crystal, symmetry, case, theory, unpaired electrons (charge +2), unpaired electrons (charge +1), unpaired electrons (charge 0), unpaired electrons (charge -1), unpaired electrons (charge -2)
K2GeSe3, "P-1, no. 2", Se(Ge), r2SCAN+rVV10 with HSE06 band edges, 0.00, 1, 0.00, 1, 0.00